(301) Cu8Al surface (I4/mmm)
functional: the study of adsorption in BEEF-vdW (on RPBE's structures)
σ_BEEF-vdW(ΔE_ads(S)): 0.14 eV

(102) Cu2CdSnTe4 surface (I-42m), slab: large
functional: the study of adsorption in BEEF-vdW (on RPBE's structures)
σ_BEEF-vdW(ΔE_ads(S)): 0.09 eV

Ru2IrO6 (P321), (10-10) surface, slab: large
functional: the study of adsorption in BEEF-vdW (on RPBE's structures)
σ_BEEF-vdW(ΔE_ads(S)): 0.15 eV

LiCu6Zn3 (P21/m), (101) surface
functional: the study of adsorption in BEEF-vdW (on RPBE's structures)
σ_BEEF-vdW(ΔE_ads(S)): 0.16 eV

(100) LiCu6Al3 surface (P2_1/m)
functional: the study of adsorption in BEEF-vdW (on RPBE's structures)
σ_BEEF-vdW(ΔE_ads(S)): 0.20 eV

(11-22) Ti4VSi3 surface (P-31m), slab: large
functional: the study of adsorption in BEEF-vdW (on RPBE's structures)
σ_BEEF-vdW(ΔE_ads(S)): 0.30 eV